| Compound | Symmetry | System | Method | Remark | Result |
|---|---|---|---|---|---|
| paracelsian-type SrGa2Si2O8 | - | substitutional erbium on the strontium site, at the allowed chemical potentials that minimize its formation energy | r²SCAN with HSE06 band edges | - | formation energy with Fermi level at valence band top (charge +1) -2.41 eV; formation energy with Fermi level at valence band top (charge 0) 2.62 eV; formation energy with Fermi level at valence band top (charge -1) 8.16 eV |
| SrCuSbOSe2 | P21/m | Se vacancy, site 2e at 0.12 0.25 0.86, in the growth that favours it most | r²SCAN with HSE06 band edges | further charges may be stable | formation energy with Fermi level at valence band top (charge +2) 0.10 eV; formation energy with Fermi level at valence band top (charge +1) 1.22 eV; formation energy with Fermi level at valence band top (charge 0) 1.94 eV |
| Lu2Ge2O7 | P-1 | lutetium vacancy, Wyckoff 2i, x = 0.23, y = 0.45, z = 0.24, growth conditions giving the defect its lowest formation energy | r²SCAN with HSE06 band edges | further charges may be stable | formation energy with Fermi level at valence band top (charge -3) 10.50 eV |
| Ca2LaNbO6 | R3 | F on O's site, site 9b at 0.07 0.67 0.28, in the growth that favours it most | r²SCAN with HSE06 band edges | further charges may be stable | formation energy with Fermi level at valence band top (charge +1) -3.21 eV; formation energy with Fermi level at valence band top (charge 0) 1.05 eV |
| ordered In0.5Ga0.5N | I-42d | antisite indium on the gallium sublattice, Δμ from equilibrium with the host's decomposition products | r²SCAN with HSE06 band edges | - | formation energy with Fermi level at valence band top (charge 0) 0.26 eV |
| Sr2ZnP2 | Ibam | Li on Sr's site, in the growth that favours it most | r²SCAN+rVV10 with HSE06 band edges | - | formation energy with Fermi level at valence band top (charge 0) 1.56 eV; formation energy with Fermi level at valence band top (charge -1) 1.59 eV |
| Mg4ZrN4 | P-1 | substitutional aluminum on the zirconium site, at the allowed chemical potentials that minimize its formation energy | r²SCAN with HSE06 band edges | - | formation energy with Fermi level at valence band top (charge +2) 0.54 eV; formation energy with Fermi level at valence band top (charge 0) 1.07 eV; formation energy with Fermi level at valence band top (charge -1) 1.87 eV |
| weberite Ca2Sb2O7 | - | substitutional lithium on the calcium site, 4a (0, 0, 0), allowed μ_i giving the lowest defect ΔH_f | r²SCAN with HSE06 band edges | further charges may be stable | formation energy with Fermi level at valence band top (charge +1) 2.04 eV; formation energy with Fermi level at valence band top (charge 0) 1.85 eV; formation energy with Fermi level at valence band top (charge -1) 3.07 eV |